DFT results

| compound | space group | case | functional | remark | result |
|---|---|---|---|---|---|
| YCdCsF6 | No. 149 | - | hybrid DFT (HSE06) | - | ΔHf -3.3 eV/atom |
| NaAg3ZrSe4 | P-43m | - | r²SCAN+rVV10 | - | electron effective mass 0.29 m_0 |
| GaIn5N6 | No. 10 | - | hybrid DFT (HSE06) | doubtful | ΔHf 0.3 eV/atom |
| plutonium trichloride (PuCl3) | No. 176 | +4.5% (0001) biaxial strain | BLYP+U | - | largest atomic spin magnetic moment 5.122 Bohr magnetons |